Simulation summary

| compound | case | functional | result |
|---|---|---|---|
| clean Si0.5Ge0.5(100) with the p(2×2) buckled-dimer reconstruction | recoil ejection of Si from the surface, kick 50° from the outward normal at a random open azimuth to the Si atom, which has 3 Si-Ge bonds to the surface and lies 0.88 Å below the highest atom, 1.22 nm² cell at 0 K, one trajectory after a recoil of 7.029 eV | r2SCAN molecular dynamics | vertical rise Δz of Si at 12.16 fs 0.54 angstrom; vertical rise Δz of Si at 22.95 fs 1.03 angstrom; vertical rise Δz of Si at 34.53 fs 1.55 angstrom; vertical rise Δz of Si at 47.98 fs 2.06 angstrom; vertical rise Δz of Si at 64.67 fs 2.54 angstrom; vertical rise Δz of Si at 87.41 fs 3.03 angstrom |
| Si(111), with one CH3 on each top Si atom | recoil ejection of Si from the surface, kick along the outward normal to the Si atom, which has 4 Si-Si bonds to the surface and lies 3.09 Å below the highest atom, 1.15 nm² cell at 0 K, one trajectory after a recoil of 16.5 eV | r2SCAN molecular dynamics | vertical rise Δz of Si at 5.14 fs 0.54 angstrom; vertical rise Δz of Si at 10.62 fs 1.07 angstrom; vertical rise Δz of Si at 15.57 fs 1.52 angstrom; vertical rise Δz of Si at 22.27 fs 2.05 angstrom; vertical rise Δz of Si at 30.32 fs 2.59 angstrom; vertical rise Δz of Si at 37.8 fs 3.00 angstrom |